Simulation summary

| Formula | Space group | Functional | Remark | Formation energy [eV per atom] |
|---|---|---|---|---|
| InAlAsBi | P-4m2, tetragonal | DFT (LDA) | doubtful: it includes the strain energy of another functional's geometry | -0.08 |
| ZrCuIn | F-43m | MACE-MPA-0 (machine-learned potential) | - | -0.18 |
| CaCdZnTe2Se | C2, monoclinic | r2SCAN+rVV10 | doubtful: it includes the strain energy of another functional's geometry | -0.91 |
| Na3ZnF6 | C2/m, monoclinic | DFT-HSE06 | - | -2.33 |
| Rb3AgBr2 | I4/mmm, tetragonal | DFT-HSE06 | - | -1.22 |
| CaCoMnGe2 | I-4m2, tetragonal | PET-OMat-S (machine-learned potential) | - | -0.40 |
| Rb3AgTe | P63/m | DFT-PBEsol | - | -0.51 |
| ZrTiW2Si2 | P4mm, tetragonal | PET-MAD-S 1.6 (machine-learned potential) | - | -0.52 |